With GGA-PBEsol, we obtain for V5MnRu4 (P4/mmm) an enthalpy of formation of -0.25 eV per atom.